Calculated properties

formula, case, method, remark, result
otherwise clean Si(001)-2×1 at ε∥ = +3.0%, "reaction SiH2* → SiH* + H* (decomposition of an adsorbed fragment; the group's H moves to a surface Si atom that is bonded to its site) bridging neighbouring atoms of two dimers in one row (Si and Si), 2.51 nm² cell", r²SCAN+rVV10, a bare dimer is flat rather than buckled in some state; on this stretched face a flat dimer may be lower; the reference surface isn't in its lowest form, "d(H–Si) at the TS (bond formed) 1.72 Å; R(Si-H) in the transition-state geometry, bond broken 1.81 Å; lower bound on the size of the imaginary frequency along the reaction coordinate at the TS 667 cm-1"
chlorine-covered silicon (001)-2×1 surface with a single subsurface phosphorus atom immediately under the reacting site, "reaction SiH4(g) + Cl* → H* + SiH3Cl(g) (exchange with a surface group; the two bonds swap partners) at a surface Si atom, 2.36 nm² cell", r²SCAN+rVV10, -, "d(H–Si) at the TS (bond formed) 1.62 Å; d(Si–Cl) at the TS (bond formed) 2.36 Å; R(H-Si) in the transition-state geometry, bond broken 1.78 Å; R(Si-Cl) in the transition-state geometry, bond broken 2.33 Å; lower bound on the size of the imaginary frequency along the reaction coordinate at the TS 301 cm-1"
chlorine-covered silicon (001)-2×1 surface with a single subsurface germanium atom immediately under the reacting site, "reaction SiH4(g) + Cl* → H* + SiH3Cl(g) (exchange with a surface group; the two bonds swap partners) at a surface Si atom, 2.36 nm² cell", r²SCAN+rVV10, -, "d(H–Si) at the TS (bond formed) 1.62 Å; d(Si–Cl) at the TS (bond formed) 2.45 Å; R(H-Si) in the transition-state geometry, bond broken 1.71 Å; R(Si-Cl) in the transition-state geometry, bond broken 2.41 Å; lower bound on the size of the imaginary frequency along the reaction coordinate at the TS 315 cm-1"
4H-polytype SiC(0001) otherwise covered by H, "reaction C2H5* → H* + C2H4(g) (β-hydride elimination; the group's β H atom goes to the Si atom that bore the alkyl) at two neighbouring top atoms (Si-C2H5 and Si-H), 0.98 nm² cell", r²SCAN+rVV10, -, "d(H–Si) at the TS (bond formed) 1.63 Å; R(C-H) in the transition-state geometry, bond broken 1.70 Å; TS bond length of the shorter of the two Si–C bonds that are cleaved 2.45 Å; TS bond length of the longer of the two Si–C bonds that are cleaved 2.46 Å; lower bound on the size of the imaginary frequency along the reaction coordinate at the TS 489 cm-1"
"amorphous Si₃N₄ film surface with NH₂ and NH site densities of 4.3 and 4.3 nm⁻², respectively", "reaction N-H* + Si2H6 → N-SiH3* + SiH4, 1.16 nm² cell", r²SCAN+rVV10, one patch of a glass that a learned potential made; the slab has a lower form, d_TS(H–Si) of the bond formed in the reaction 2.32 Å; d_TS(Si–N) of the bond formed in the reaction 1.84 Å; N–H separation at the saddle point for the bond that breaks 1.06 Å; transition-state distance of the cleaved Si-Si bond 3.07 Å; lower bound for the imaginary normal-mode frequency of the first-order saddle point 171 cm-1; ZPE(TS) − ZPE(separated reactants) -0.01 eV